First-principles data

Crystal & Symmetry & Method & DOS within ~0.2 eV of E$_F$ [states/eV per atom] \\
\hline
B$_4$N$_3$As & Pmm2 & PBE+D3(BJ) & 0.056 \\